First-principles data

[PBE] tetragonal Cl₂F₄Rb₂W [P4/mmm, no. 123]: ΔHf = -1.77 eV atom⁻¹